## SiMe3Cl adsorbed on fluorinated wurtzite ZnO(10-10), with 11.9 F per nm², molecular adsorption, coverage 0.75 nm⁻²
r²SCAN+rVV10 results
remark: the surface is metastable, as it has a lower form; at best metastable, as a reacted form is lower in r2SCAN+rVV10; a bond of the surface opens
shortest interfacial Cl-Zn bond, adsorbate Cl to substrate Zn: 2.38 Å
maximum change in Si–Cl bond length upon adsorption: 0.085 Å
maximum change in Si–C bond length upon adsorption: -0.015 Å